{"formula": "symmetric Σ17 (410) tilt boundary about [001] in diamond-structured C", "xc": "r2SCAN meta-GGA", "distance from the center of the largest interstitial hole to the nearest nucleus [Å]": 1.81}